DFT results

B3PW91 gives Al3GaAs2Sb2 (space group No. 5) (remark: doubtful: it includes the strain energy of another functional's geometry) a formation energy referenced to the I-42d phases of Al2AsSb and Ga2AsSb of 2.162 meV atom⁻¹.